(100) CuV<sub>3</sub> surface (Cmmm), 9.2 Å thick film by optPBE-vdW (remark: doubtful: it includes the strain energy of another functional's geometry) => specific surface energy 2.45 J m-2
(001) Sc<sub>2</sub>Ge surface (P4/nmm), 14.8 Å thick film by HSE06 => E<sub>vac</sub> − E<sub>F</sub> 3.12 eV
Ru2Co3NiAl6 (Pmmm), neutral Ni-on-Ru antisite, 24-atom cell, from the pure elements by HSE06 (remark: doubtful: it includes the strain energy of another functional's geometry) => defect formation enthalpy ΔH<sub>f</sub> 0.53 eV
InGaF6 (R-3), Cd substituting for In, 1 in 4 by HSE06 => calculated maximum bandgap in the neighbourhood of the Fermi energy 5.790 eV, calculated energy of the lowest unoccupied state relative to the highest occupied state 0.000 eV, cell spin magnetic moment 1 μB, maximum site-projected spin moment 0.177 μB
Ag<sub>2</sub>KCs<sub>3</sub>As<sub>2</sub> (Pm) by r2SCAN => G<sub>Hill</sub> 7.43 GPa, Young's modulus (Voigt–Reuss–Hill average) 19.69 GPa, ν (Hill average) 0.325, speed of sound (longitudinal, polycrystalline) 2.468 km/s, shear sound speed (polycrystalline) 1.256 km/s, θ<sub>D</sub>^el 127.6 K
Pd<sub>2</sub>HfP<sub>2</sub> (P-3m1), point defect V<sub>Pd</sub> (q = 0), supercell of 30 atoms by LDA => electronic DOS in a window of about ±0.4 eV centered on the Fermi energy 0.560 states/eV per atom
RuMn<sub>7</sub>N<sub>8</sub> (Fmmm), dopants close together by HSEsol (remark: not the ground state) => cell spin magnetic moment 54 μB, maximum site-projected spin moment 3.736 μB
PtSc<sub>6</sub>Te<sub>2</sub> (P31m), point defect V<sub>Sc</sub> (q = 0) (12-fold site), 27 atoms per supercell, pure elements as reference by PBEsol => defect formation enthalpy ΔH<sub>f</sub> 1.75 eV
Pt<sub>3</sub>Se<sub>4</sub> (R-3m), point defect I<sub>Se</sub> (site 2 of 2), 1/16 substitution by PET-MAD-S 1.6 (machine-learned potential) (remark: doubtful: it includes the strain energy of another functional's geometry) => substitution energy E<sub>sub</sub> 0.47 eV
Cu2ZnSiS4 (Pmn21), Re substituting for Si, 1 in 4 by r2SCAN => substitution energy E<sub>sub</sub> 2.62 eV
(110) PtRh<sub>3</sub> surface (P4/mmm), 5.7 Å thick film by r2SCAN => E<sub>vac</sub> − E<sub>F</sub> 5.15 eV
TlLi<sub>2</sub>SbBr<sub>6</sub> (R-3), point defect I<sub>Br</sub>, 1/18 substitution by r2SCAN => unit cell dimension a 6.967 angstrom, cell length c 23.83 angstrom, ⟨d<sub>NN</sub>⟩ (dopant site, 3-fold coordination) 3.058 angstrom, change in cell volume per atom 1.079 %
Ag<sub>2</sub>LiKI<sub>4</sub> (I222) by r2SCAN => lowest photon energy hν with α ≥ 10 μm⁻¹ 3.356 eV, spectral reflectance at 589 nm 13.63 %, real part of the complex refractive index at 589 nm 2.171, extinction coefficient k at 589 nm 0.000, real part of the complex refractive index at 193 nm 2.154, extinction coefficient k at 193 nm 1.099
HfNiGe2 (P21/m) by r2SCAN => atomic volume 15.7 Å3/atom
ScTe2 (C2/m), W substituting for Sc, 1 in 10 by HSE06 => electronic DOS in a window of about ±0.4 eV centered on the Fermi energy 0.246 states/eV per atom
(010) ZnTi<sub>2</sub>Ge<sub>3</sub> surface (Amm2), 7.3 Å thick film by HSE06 (remark: doubtful: the cells may differ in a second way, such as a distortion that only some of them made, so their differences needn't come from the stated change) => electronic DOS in a window of about ±0.2 eV centered on the Fermi energy 0.449 states/eV per atom
Sc<sub>4</sub>BBi<sub>2</sub> (I4/mmm), point defect Sb<sub>Bi</sub>, 1/10 substitution by PBEsol => electronic DOS in a window of about ±0.4 eV centered on the Fermi energy 0.617 states/eV per atom
OsSi2 (Cmce) by MACE-MPA-0 (machine-learned potential) => heat of formation -0.43 eV per atom; vs experiment: formation enthalpy = -114.7 kJ/mol
BiV<sub>5</sub>Zr<sub>6</sub>C<sub>2</sub> (Cm), dopants close together by optB88-vdW (remark: doubtful: the cells may differ in a second way, such as a distortion that only some of them made, so their differences needn't come from the stated change) => electronic DOS in a window of about ±0.4 eV centered on the Fermi energy 1.056 states/eV per atom
GaInSe<sub>3</sub> (C2/m), isolated sheet, N = 2 layers by r²SCAN+D3(BJ) => valence band maximum below the vacuum level 6.31 eV
TiFeSi (Pnma), neutral Si vacancy, 24-atom cell by r2SCAN => average outward breathing displacement of the defect's nearest neighbours -0.127 angstrom, maximum atomic displacement in the host lattice 0.382 angstrom
HfTeSe<sub>4</sub> (C2/m), isolated sheet, N = 3 layers by LDA (VWN) => calculated band-gap energy 0.74 eV
AlPtCa, (10-10) surface slab, thickness t ≈ 12 Å (ordered-cell indices), Mg substitution at the outermost Ca sites by N12 => E<sub>vac</sub> − E<sub>F</sub> 3.46 eV
BSe, point defect Si<sub>B</sub> in a sheet, 1/32 substitution by HSE06 (remark: doubtful) => conduction band minimum below the vacuum level 2.93 eV
(110) Hf<sub>3</sub>Mg<sub>5</sub> surface (P4/mmm), 4.4 Å thick film by HSE06 (remark: doubtful: it includes the strain energy of another functional's geometry) => specific surface energy 1.14 J m-2
Co3Pd2 (P-6m2) by MACE-MPA-0 (machine-learned potential) => elastic constant C<sub>44</sub> 51.89 GPa, ν (Hill average) 0.331
(100) MnBaPF surface (P4/nmm), 5.9 Å thick film by HSE06 => magnetic moment 0.98 Bohr magnetons per atom
Ni<sub>8</sub>PdFeMn<sub>2</sub> (Amm2), point defect H<sub>i</sub> (q = 0), 24 atoms per supercell, pure elements as reference by PET-OMat-S (machine-learned potential) => defect formation enthalpy ΔH<sub>f</sub> 0.13 eV
tetragonal ADA (H<sub>6</sub>AsNO<sub>4</sub>), point defect W<sub>As</sub>, 1/4 substitution by revM11 => calculated energy of the lowest unoccupied state relative to the highest occupied state 6.388 eV, cell spin magnetic moment 1 μB
Zr<sub>4</sub>C<sub>3</sub>P (R-3m), point defect V<sub>Zr</sub> (q = 0) (3-fold site), 32 atoms per supercell, pure elements as reference by r²SCAN+SOC (remark: doubtful: it includes the strain energy of another functional's geometry) => defect formation enthalpy ΔH<sub>f</sub> 6.76 eV
Zn<sub>2</sub>Ti<sub>2</sub>In<sub>3</sub>ScN<sub>2</sub> (Fmmm) by r2SCAN => electronic DOS in a window of about ±0.4 eV centered on the Fermi energy 0.609 states/eV per atom
AcHBrI (R3m), Cl substituting for Br, 1 in 7 by HSE06+SOC => calculated maximum bandgap in the neighbourhood of the Fermi energy 4.464 eV, calculated energy of the lowest unoccupied state relative to the highest occupied state 4.464 eV